According to r2SCAN+rVV10, a free-standing (-101) film of 4 cation layers cut from monoclinic (P21/c) HfO2 (bare) (remark: not checked against measurements; the film left that phase as it relaxed, and what it became depends on the search) has an effective coordination number (ECN) in cation layer 1 from the surface, top and bottom averaged of 5.0 and an effective coordination number (ECN) in cation layer 2 from the surface, top and bottom averaged of 7.2.

At the r2SCAN+rVV10 level, a slab model of the orthorhombic Pca21 Hf0.5Zr0.5O2 (011) surface (free-standing, 8 cation layers) (polar axis c, Hf and Zr in alternate planes, with 1 × (O replaced by NH) on each face per 37 Å² cell, faces named by its polarization as cut) (remark: not checked against measurements; the film left that phase as it relaxed, and what it became depends on the search) shows an effective coordination number in cation layer 1, counted from the positively polarized surface of 5.6, an effective coordination number in cation layer 2, counted from the positively polarized surface of 6.4, an effective coordination number in cation layer 3, counted from the positively polarized surface of 6.3, an effective coordination number in cation layer 4, counted from the positively polarized surface of 6.4, an effective coordination number in cation layer 5, counted from the positively polarized surface of 6.4 and an effective coordination number in cation layer 6, counted from the positively polarized surface of 6.3.

At the r2SCAN+rVV10 level, a slab model of the orthorhombic Pca21 ZrO2 (011) surface (free-standing, 8 cation layers) (polar axis [001], no adsorbates, faces labeled by the initial (as-cut) polarization direction) (remark: not checked against measurements; the film left that phase as it relaxed, and what it became depends on the search) shows an effective coordination number in cation layer 1, counted from the positively polarized surface of 5.6, an effective coordination number in cation layer 2, counted from the positively polarized surface of 6.5, an effective coordination number in cation layer 3, counted from the positively polarized surface of 6.3, an effective coordination number in cation layer 4, counted from the positively polarized surface of 6.4, an effective coordination number in cation layer 5, counted from the positively polarized surface of 6.4 and an effective coordination number in cation layer 6, counted from the positively polarized surface of 6.3.